Q: What does HSE06 give for a Nb dopant on a Ta site (Nb$_{Ta}$) in Ta-W-Mo compound TaW$_{6}$Mo (space group P4/mmm, tetragonal) (1 in 4) (remark: doubtful: it includes the strain energy of another functional's geometry)?
A: The substitutional energy is 0.12 eV.